r2SCAN+rVV10 gives CsS4SiTm [P212121, #19] a mean Bader charge on cesium atoms of 0.84 e, a mean Bader charge on thulium atoms of 2.01 e, a mean Bader charge on silicon atoms of 2.71 e and a mean Bader charge on sulfur atoms of -1.39 e.
r2SCAN meta-GGA predicts that Ag12Au3Ga [P4/mmm, #123] has a mean Bader charge on silver atoms of 0.07 e, a mean Bader charge on gold atoms of -0.37 e and a mean Bader charge on gallium atoms of 0.28 e.
r2SCAN meta-GGA predicts that La2RuZn [Amm2, #38] has a mean Bader charge on lanthanum atoms of 1.15 e, a mean Bader charge on ruthenium atoms of -1.50 e and a mean Bader charge on zinc atoms of -0.81 e.
r2SCAN+U predicts that Fe2Li2O5Ti [P1, #1] has a mean Bader charge on lithium atoms of 0.90 e, a mean Bader charge on iron atoms of 1.44 e, a mean Bader charge on titanium atoms of 2.34 e and a mean Bader charge on oxygen atoms of -1.40 e.
r2SCAN+rVV10 predicts that C6H7BrN2O2 [Fdd2, #43] has a mean Bader charge on carbon atoms of 0.10 e, a mean Bader charge on hydrogen atoms of 0.28 e, a mean Bader charge on oxygen atoms of -0.51 e, a mean Bader charge on nitrogen atoms of -0.40 e and a mean Bader charge on bromine atoms of -0.73 e.
r2SCAN+rVV10 gives Pb2OI2 [C2/m] a mean Bader charge on lead atoms of 1.18 e, a mean Bader charge on oxygen atoms of -1.22 e and a mean Bader charge on iodine atoms of -0.57 e.
r2SCAN meta-GGA gives Au3FePd6 [P21/m, #11] a mean Bader charge on iron atoms of 0.86 e, a mean Bader charge on palladium atoms of -0.09 e and a mean Bader charge on gold atoms of -0.11 e.
r2SCAN meta-GGA predicts that CuFeO [P4/nmm] has a mean Bader charge on copper atoms of -0.01 e, a mean Bader charge on iron atoms of 1.31 e and a mean Bader charge on oxygen atoms of -1.30 e.
r2SCAN+rVV10 gives Cl8CsIn3 [P-3m1, #164] a mean Bader charge on cesium atoms of 0.89 e, a mean Bader charge on indium atoms of 1.41 e and a mean Bader charge on chlorine atoms of -0.64 e.
r2SCAN meta-GGA predicts that PScSeZr [R3m, #160] has a mean Bader charge on scandium atoms of 1.57 e, a mean Bader charge on zirconium atoms of 1.73 e, a mean Bader charge on phosphorus atoms of -1.95 e and a mean Bader charge on selenium atoms of -1.34 e.
r2SCAN meta-GGA gives CLaMn [P-1, #2] a mean Bader charge on lanthanum atoms of 1.31 e, a mean Bader charge on manganese atoms of 0.36 e and a mean Bader charge on carbon atoms of -1.66 e.
r2SCAN+rVV10 predicts that As6BaSr8 [R-3, #148] has a mean Bader charge on barium atoms of 1.26 e, a mean Bader charge on strontium atoms of 1.38 e and a mean Bader charge on arsenic atoms of -2.05 e.